| Formula | Space group | Case | Theory | Remark | Result |
|---|---|---|---|---|---|
| BaBi$_5$ | Immm, no. 71 | - | r2SCAN+SOC | - | density of states within about 0.2 eV of the Fermi level 0.551 states/eV per atom |
| HfNb2Si2 | - | (100) film, about 10 Å thick (on the ordered crystal's own axes), with Zr for the outermost Nb | vdW-DF-cx | - | density of states within about 0.2 eV of the Fermi level 0.703 states/eV per atom |
| Li2UN2 | P-3m1 | (11-20) surface, 8.6 Å film | DFT (PBEsol) | - | density of states within about 0.2 eV of the Fermi level 0.798 states/eV per atom; spin polarisation near the Fermi level 73.57 %; largest spin moment on one atom 1.561 μB |
| AgIn5Sb | I4mm | - | DFT (r2SCAN) | - | density of states within about 0.2 eV of the Fermi level 0.451 states/eV per atom |
| SrZnSn$_2$ | P2$_1$/m, no. 11 | - | DFT (r2SCAN) | - | density of states within about 0.2 eV of the Fermi level 0.222 states/eV per atom |
| CoCu$_2$ | P2/m, no. 10 | - | hybrid DFT (HSE06) | - | density of states within about 0.2 eV of the Fermi level 0.219 states/eV per atom; spin polarisation near the Fermi level -7.22 %; largest spin moment on one atom 2.216 μB |
| NbRh$_2$Al | P4/mmm, no. 123 | - | DFT (LDA) | - | density of states within about 0.2 eV of the Fermi level 0.554 states/eV per atom; mean Fermi velocity 5.637 10⁵ m/s |
| CuZn$_3$Ga | Cmcm, no. 63 | (100)-oriented surface, 6.4 Å film | DFT (PBEsol) | doubtful | density of states within about 0.2 eV of the Fermi level 0.384 states/eV per atom |
| CaGa$_4$ | I4/mmm, no. 139 | (100)-oriented surface, 6.5 Å film | DFT (r2SCAN) | - | density of states within about 0.2 eV of the Fermi level 0.479 states/eV per atom |
| WIr$_2$Al | P4/mmm, no. 123 | (110)-oriented surface, 8.0 Å film | SCAN+rVV10 | - | density of states within about 0.2 eV of the Fermi level 0.634 states/eV per atom |
| TiMo2S6 | Cm | sheet, 2 layers | rVV10 | - | density of states within about 0.2 eV of the Fermi level 0.366 states/eV per atom |
| SrLaCu2As2 | P-3m1 | (11-20) surface, 4.2 Å film | DFT (PBEsol) | - | density of states within about 0.2 eV of the Fermi level 0.892 states/eV per atom |